compound, symmetry, system, theory, remark, "rate of change of the formation energy with equibiaxial tensile strain in (001), charge -2, Fermi level at the top of the valence band [meV/%]", "dE_f/dε (uniaxial stress ∥ [100], tensile ε > 0, q = -2, EF = E_VBM) [meV/%]"
orthorhombic HfO₂, Pca2₁, "Si–Ta complex (Si_Hf–Ta_Hf), in its lowest form at each charge", r2SCAN, the supercell may bias an open shell's anisotropy; not checked against measurements, -170, -41